According to RPBE ΔSCF on r2SCAN+rVV10 geometries, a C atom (in C4F4; bonded to 2 F and C, and to Mo of the surface) of reacted hexafluorobutadiene (split into C4F4 (on Mo) and 2 × F (on Mo)) on bare Mo(110) surface (coverage = 0.89/nm2) (remark: not checked against measurements; other products may be lower) has a C 1s core-level shift relative to C bonded to 2 F and one C in gas-phase C₄F₆ after adding the work function of the adsorbate-free surface of -4.23 eV.